triclinic Zn3V2O8 (P-1) was studied in PBEsol, where its lowest zone-centre optic mode frequency (negative when imaginary) equals 61.70 cm-1.